[SevenNet-l3i5+D3(BJ) (machine-learned potential)] rhombohedral CsGeCl3(11-20) slab, 7.7 Å thick: γ_surf = 0.16 J/m^2
[LDA] In1 Te1(001) slab in No. 225, 12.6 Å thick (remark: doubtful: it includes the strain energy of another functional's geometry): γ_surf = 0.38 J/m^2